First-principles data

| Formula | Case | Theory | Σq_IAO(outer H2O) [e] |
|---|---|---|---|
| aqueous [TiF2(OH)(H2O)3] | octahedral, doublet | ωB97M-V/SMD//B3LYP-D4 with 12 explicit outer waters | 0.09 |